Computed values

compound & system & theory & remark & Co 2p3/2 binding energy shift relative to the substrate peak [eV] \\
\hline
bare Co(0001) & surface Co atom (bonded to 9 Co, and to 3 C of the adsorbate; level with the adsorbate-free surface's top heavy atom) beside intact adsorbed Mo(C6H6)2, coverage 1.19 per nm² & RPBE ΔSCF on r2SCAN+rVV10 geometries & its lab check passed, but had no case like this; partly dissociated, with a bond stretched by over 18%; about the mean of a spin-split line & -0.01 \\